Q: What does HSE06 on r2SCAN geometries give for an O atom (neighbours Ga at 1.98 Å (which has 4 O), Zn at 2.03 Å (4 O), Zn at 2.09 Å (4 O), Zn at 2.09 Å (4 O); 2.44 Å from the defect) at an O vacancy holding two H (charge +1; as H2; the missing O was bonded to 2 Ga and 2 Zn; nearest metals Ga at 2.2 Å, Ga at 2.3 Å, Zn at 2.3 Å, Zn at 2.4 Å and Zn at 3.4 Å) in a-GaZnO (Ga:Zn = 2:1) (remark: a learned potential made the glass; this form is never the stable one in HSE06)?
A: The atomic s spin population ρs in the PAW sphere is 0.007 electrons and the p-orbital spin population in the atom's PAW sphere is 0.043 electrons.

Q: What does LAK on r2SCAN geometries give for an O atom (neighbours Zn at 1.92 Å (which has 4 O), In at 2.12 Å (4 O), In at 2.31 Å (4 O), In at 2.32 Å (6 O); 3.49 Å from the defect) at an O vacancy holding one H (charge 0; as H on metal; the missing O was bonded to 3 In; nearest metals In at 2.3 Å, In at 2.3 Å, In at 3.0 Å, Zn at 3.2 Å and Ga at 3.2 Å) in low-density a-InGaZnO4 (ρ = 4.75 g/cm³) (remark: a learned potential made the glass; this form is never the stable one in HSE06)?
A: The atomic s spin population ρs in the PAW sphere is 0.012 electrons and the p-orbital spin population in the atom's PAW sphere is 0.088 electrons.